Computed values

Crystal & Space group & Case & Theory & Remark & Net p spin on the atom (in its PAW sphere) [electrons] \\
\hline
4H-SiC & P63mc, hexagonal & Al-Be pair (Al_{Si}–Be_{Si}), 4H polytype, charge 0, spin 1/2, on the hexagonal site of Si and the quasi-cubic site of Si, about Cs symmetry, nucleus: Be with 2 C at 1.74 to 1.80 Å, part of the defect, 2.08 Å from the atom with the most spin & HSE06 & the ground state is unsure; may be spin-contaminated & 0.058 \\
α-quartz SiO2 & - & N-S pair (N_{O}–S_{O}), charge 0, spin 1/2, about C1 symmetry, nucleus: N with 2 Si at 1.68 to 1.69 Å, part of the defect and with the most spin & HSE06 & - & 0.490 \\